Calculated properties

Q: What does TASK on r²SCAN geometries give for cubic SrTiO3 (Pm-3m) with La/(La+Sr) = 12.5% (2.1×10²¹ cm⁻³) (without spin-orbit coupling, periodic arrangement of neutral dopant atoms, undoped bulk r2SCAN cell dimensions) (remark: not checked against measurements; forms that distort the whole host were lower)?
A: The n/N_D is 1.

Task: estimate the TASK on r²SCAN geometries result for GaAlAs2 (P-4m2) with S on 3.12% of the As sites (6.8×10²⁰ cm⁻³) (ordered alloy, periodic array of neutral dopants, at the undoped r2SCAN lattice, no spin-orbit coupling) (remark: not checked against measurements).
Answer: n/N_D 1

Task: estimate the LAK on r²SCAN geometries result for cubic ZnS (F-43m) with I/(I+S) = 6.25% (1.6×10²¹ cm⁻³) (without spin-orbit coupling, periodic arrangement of neutral dopant atoms, undoped bulk r2SCAN cell dimensions) (remark: not checked against measurements).
Answer: n/N_D 1

Task: estimate the TASK on r²SCAN geometries result for Ga-doped MgZnO2 (Pmc2₁), 12.5% Ga_Mg, 2.6×10²¹ cm⁻³ (ordered alloy phase, periodic dopants in the neutral charge state, undoped r2SCAN lattice vectors, spin-orbit effects omitted) (remark: not checked against measurements).
Answer: n/N_D 1

Q: What does LAK on r²SCAN geometries give for substitutionally Ce-doped Zn2SnO4 (P4122) (12.5% of Zn sites, 3.1×10²¹ cm⁻³) (ordered array of neutral impurities, 4 nearest-neighbor O, pure host's r2SCAN lattice, spin-orbit coupling neglected) (remark: not checked against measurements; one dopant per cell can't show mixed charge states)?
A: The n/N_D is 1.

Task: estimate the TASK on r²SCAN geometries result for cubic BN (F-43m) with Ge on 6.25% of the B sites (5.3×10²¹ cm⁻³) (periodic array of neutral dopants, at the undoped r2SCAN lattice, no spin-orbit coupling) (remark: not checked against measurements).
Answer: n/N_D 1

Task: estimate the r2SCAN result for Ga-doped MgZnO2 (Pmc2₁), 6.25% Ga_Zn, 1.3×10²¹ cm⁻³ (ordered alloy phase, periodic dopants in the neutral charge state, undoped r2SCAN lattice vectors, spin-orbit effects omitted) (remark: not checked against measurements).
Answer: n/N_D 1

Q: What does r2SCAN give for Se-doped GaAlAs2 (P-4m2, 1.4×10²¹ cm⁻³, 6.25% of As sites substituted) (ordered alloy phase, periodic dopants in the neutral charge state, undoped r2SCAN lattice vectors, spin-orbit effects omitted) (remark: not checked against measurements)?
A: The n/N_D is 1.